SnHfS₃ (Pnma, No. 62), hole carriers
functional: HSE06 with spin–orbit coupling
thermoelectric power (TEP) at 300 K with doping of 1e+18 per cubic centimetre: 493 uV/K
thermoelectric power (TEP) at 300 K with doping of 1e+19 per cubic centimetre: 297 uV/K
thermoelectric power (TEP) at 300 K with doping of 1e+20 per cubic centimetre: 121 uV/K
thermoelectric power (TEP) at 300 K with doping of 1e+21 per cubic centimetre: 30 uV/K

Al₄SrSb₂O₁₂ (I4/m, No. 87), negative charge carriers (e⁻)
functional: HSE06 with spin–orbit coupling
thermoelectric power (TEP) at 300 K with doping of 1e+18 per cubic centimetre: -383 uV/K
thermoelectric power (TEP) at 300 K with doping of 1e+19 per cubic centimetre: -195 uV/K
thermoelectric power (TEP) at 300 K with doping of 1e+20 per cubic centimetre: -60 uV/K

KIO4 (I41/a), electrons
functional: r2SCAN with spin–orbit coupling
thermoelectric power (TEP) at 300 K with doping of 1e+18 per cubic centimetre: -454 uV/K
thermoelectric power (TEP) at 300 K with doping of 1e+19 per cubic centimetre: -260 uV/K
thermoelectric power (TEP) at 300 K with doping of 1e+20 per cubic centimetre: -98 uV/K
thermoelectric power (TEP) at 300 K with doping of 1e+21 per cubic centimetre: -25 uV/K

Na5CuO2S (P4/mmm), holes
functional: HSE06 with spin–orbit coupling
thermoelectric power (TEP) at 300 K with doping of 1e+18 per cubic centimetre: 642 uV/K
thermoelectric power (TEP) at 300 K with doping of 1e+19 per cubic centimetre: 446 uV/K
thermoelectric power (TEP) at 300 K with doping of 1e+20 per cubic centimetre: 264 uV/K
thermoelectric power (TEP) at 300 K with doping of 1e+21 per cubic centimetre: 120 uV/K

AlSmGe (I4₁md, No. 109), negative charge carriers (e⁻)
functional: HSE
thermoelectric power (TEP) at 300 K with doping of 1e+18 per cubic centimetre: -2 uV/K
thermoelectric power (TEP) at 300 K with doping of 1e+19 per cubic centimetre: -7 uV/K
thermoelectric power (TEP) at 300 K with doping of 1e+20 per cubic centimetre: -38 uV/K
thermoelectric power (TEP) at 300 K with doping of 1e+21 per cubic centimetre: -55 uV/K

scandium(III) selenide (R3̄, No. 148), negative charge carriers (e⁻)
functional: HSE06 with spin–orbit coupling
thermoelectric power (TEP) at 300 K with doping of 1e+18 per cubic centimetre: -676 uV/K
thermoelectric power (TEP) at 300 K with doping of 1e+19 per cubic centimetre: -478 uV/K
thermoelectric power (TEP) at 300 K with doping of 1e+20 per cubic centimetre: -279 uV/K
thermoelectric power (TEP) at 300 K with doping of 1e+21 per cubic centimetre: -82 uV/K

SnTaNbO6 (Cm), electrons
functional: HSE06 with spin–orbit coupling
thermoelectric power (TEP) at 300 K with doping of 1e+18 per cubic centimetre: -550 uV/K
thermoelectric power (TEP) at 300 K with doping of 1e+19 per cubic centimetre: -354 uV/K
thermoelectric power (TEP) at 300 K with doping of 1e+20 per cubic centimetre: -170 uV/K
thermoelectric power (TEP) at 300 K with doping of 1e+21 per cubic centimetre: -53 uV/K

ordered Mg₀.₇₅Zn₀.₂₅O (Cmmm, No. 65), negative charge carriers (e⁻)
functional: r2SCAN with spin–orbit coupling
thermoelectric power (TEP) at 300 K with doping of 1e+18 per cubic centimetre: -352 uV/K
thermoelectric power (TEP) at 300 K with doping of 1e+19 per cubic centimetre: -167 uV/K
thermoelectric power (TEP) at 300 K with doping of 1e+20 per cubic centimetre: -47 uV/K

InAuBa₂O₄ (P4/mmm, No. 123), hole carriers
functional: r2SCAN with spin–orbit coupling
thermoelectric power (TEP) at 300 K with doping of 1e+18 per cubic centimetre: 698 uV/K
thermoelectric power (TEP) at 300 K with doping of 1e+19 per cubic centimetre: 500 uV/K
thermoelectric power (TEP) at 300 K with doping of 1e+20 per cubic centimetre: 307 uV/K
thermoelectric power (TEP) at 300 K with doping of 1e+21 per cubic centimetre: 148 uV/K

C7H9N2NaO6 (P-1), electrons
functional: HSE06 with spin–orbit coupling
remark: The electrons are so heavy that they may hop rather than move in bands, which the calculation assumes
thermoelectric power (TEP) at 300 K with doping of 1e+18 per cubic centimetre: -753 uV/K
thermoelectric power (TEP) at 300 K with doping of 1e+19 per cubic centimetre: -555 uV/K
thermoelectric power (TEP) at 300 K with doping of 1e+20 per cubic centimetre: -355 uV/K
thermoelectric power (TEP) at 300 K with doping of 1e+21 per cubic centimetre: -141 uV/K

Ga₂GeS (I4̄2d, No. 122), negative charge carriers (e⁻)
functional: r2SCAN with spin–orbit coupling
thermoelectric power (TEP) at 300 K with doping of 1e+18 per cubic centimetre: -192 uV/K
thermoelectric power (TEP) at 300 K with doping of 1e+19 per cubic centimetre: -62 uV/K
thermoelectric power (TEP) at 300 K with doping of 1e+20 per cubic centimetre: -77 uV/K

Y2ZnO4 (C2/m), electrons
functional: r2SCAN with spin–orbit coupling
thermoelectric power (TEP) at 300 K with doping of 1e+18 per cubic centimetre: -422 uV/K
thermoelectric power (TEP) at 300 K with doping of 1e+19 per cubic centimetre: -230 uV/K
thermoelectric power (TEP) at 300 K with doping of 1e+20 per cubic centimetre: -79 uV/K

NaCa₂Si₃O₉H (P1̄, No. 2), negative charge carriers (e⁻)
functional: r2SCAN with spin–orbit coupling
thermoelectric power (TEP) at 300 K with doping of 1e+18 per cubic centimetre: -399 uV/K
thermoelectric power (TEP) at 300 K with doping of 1e+19 per cubic centimetre: -209 uV/K
thermoelectric power (TEP) at 300 K with doping of 1e+20 per cubic centimetre: -66 uV/K

AgAl5Se8 (P-42m), electrons
functional: HSE06 with spin–orbit coupling
thermoelectric power (TEP) at 300 K with doping of 1e+18 per cubic centimetre: -313 uV/K
thermoelectric power (TEP) at 300 K with doping of 1e+19 per cubic centimetre: -149 uV/K
thermoelectric power (TEP) at 300 K with doping of 1e+20 per cubic centimetre: -87 uV/K
thermoelectric power (TEP) at 300 K with doping of 1e+21 per cubic centimetre: -40 uV/K

CaSr₂P₄ (Fdd2, No. 43), hole carriers
functional: HSE06 with spin–orbit coupling
thermoelectric power (TEP) at 300 K with doping of 1e+18 per cubic centimetre: 664 uV/K
thermoelectric power (TEP) at 300 K with doping of 1e+19 per cubic centimetre: 466 uV/K
thermoelectric power (TEP) at 300 K with doping of 1e+20 per cubic centimetre: 270 uV/K
thermoelectric power (TEP) at 300 K with doping of 1e+21 per cubic centimetre: 85 uV/K

La₂OS₂ (P2₁/c, No. 14), hole carriers
functional: HSE06 with spin–orbit coupling
thermoelectric power (TEP) at 300 K with doping of 1e+18 per cubic centimetre: 583 uV/K
thermoelectric power (TEP) at 300 K with doping of 1e+19 per cubic centimetre: 386 uV/K
thermoelectric power (TEP) at 300 K with doping of 1e+20 per cubic centimetre: 195 uV/K
thermoelectric power (TEP) at 300 K with doping of 1e+21 per cubic centimetre: 37 uV/K

barium trimolybdate (P2₁/c, No. 14), negative charge carriers (e⁻)
functional: HSE06 with spin–orbit coupling
thermoelectric power (TEP) at 300 K with doping of 1e+18 per cubic centimetre: -622 uV/K
thermoelectric power (TEP) at 300 K with doping of 1e+19 per cubic centimetre: -424 uV/K
thermoelectric power (TEP) at 300 K with doping of 1e+20 per cubic centimetre: -235 uV/K
thermoelectric power (TEP) at 300 K with doping of 1e+21 per cubic centimetre: -71 uV/K

rock-salt lanthanum phosphide, hole carriers
functional: HSE06 with spin–orbit coupling
thermoelectric power (TEP) at 300 K with doping of 1e+18 per cubic centimetre: -59 uV/K
thermoelectric power (TEP) at 300 K with doping of 1e+19 per cubic centimetre: 178 uV/K
thermoelectric power (TEP) at 300 K with doping of 1e+20 per cubic centimetre: 91 uV/K
thermoelectric power (TEP) at 300 K with doping of 1e+21 per cubic centimetre: 48 uV/K

BaTeS₃ (Pnma, No. 62), negative charge carriers (e⁻)
functional: r2SCAN with spin–orbit coupling
thermoelectric power (TEP) at 300 K with doping of 1e+18 per cubic centimetre: -597 uV/K
thermoelectric power (TEP) at 300 K with doping of 1e+19 per cubic centimetre: -399 uV/K
thermoelectric power (TEP) at 300 K with doping of 1e+20 per cubic centimetre: -204 uV/K
thermoelectric power (TEP) at 300 K with doping of 1e+21 per cubic centimetre: -46 uV/K

AuLaBa₂O₆ (Fm3̄m, No. 225), hole carriers
functional: r2SCAN with spin–orbit coupling
thermoelectric power (TEP) at 300 K with doping of 1e+18 per cubic centimetre: 714 uV/K
thermoelectric power (TEP) at 300 K with doping of 1e+19 per cubic centimetre: 516 uV/K
thermoelectric power (TEP) at 300 K with doping of 1e+20 per cubic centimetre: 319 uV/K
thermoelectric power (TEP) at 300 K with doping of 1e+21 per cubic centimetre: 136 uV/K

Ba2PtO3 (Immm), holes
functional: HSE06 with spin–orbit coupling
thermoelectric power (TEP) at 300 K with doping of 1e+18 per cubic centimetre: 632 uV/K
thermoelectric power (TEP) at 300 K with doping of 1e+19 per cubic centimetre: 434 uV/K
thermoelectric power (TEP) at 300 K with doping of 1e+20 per cubic centimetre: 238 uV/K
thermoelectric power (TEP) at 300 K with doping of 1e+21 per cubic centimetre: 80 uV/K

C₁₂H₈O₁₄Sr₂ (P1̄, No. 2), hole carriers
functional: r2SCAN with spin–orbit coupling
thermoelectric power (TEP) at 300 K with doping of 1e+18 per cubic centimetre: 634 uV/K
thermoelectric power (TEP) at 300 K with doping of 1e+19 per cubic centimetre: 436 uV/K
thermoelectric power (TEP) at 300 K with doping of 1e+20 per cubic centimetre: 243 uV/K
thermoelectric power (TEP) at 300 K with doping of 1e+21 per cubic centimetre: 68 uV/K

calcium ferrite-type strontium indate, negative charge carriers (e⁻)
functional: HSE06 with spin–orbit coupling
thermoelectric power (TEP) at 300 K with doping of 1e+18 per cubic centimetre: -327 uV/K
thermoelectric power (TEP) at 300 K with doping of 1e+19 per cubic centimetre: -147 uV/K
thermoelectric power (TEP) at 300 K with doping of 1e+20 per cubic centimetre: -39 uV/K

ZrGeTe₃Se (Cmc2₁, No. 36), negative charge carriers (e⁻)
functional: HSE06 with spin–orbit coupling
thermoelectric power (TEP) at 300 K with doping of 1e+18 per cubic centimetre: -493 uV/K
thermoelectric power (TEP) at 300 K with doping of 1e+19 per cubic centimetre: -298 uV/K
thermoelectric power (TEP) at 300 K with doping of 1e+20 per cubic centimetre: -130 uV/K
thermoelectric power (TEP) at 300 K with doping of 1e+21 per cubic centimetre: -31 uV/K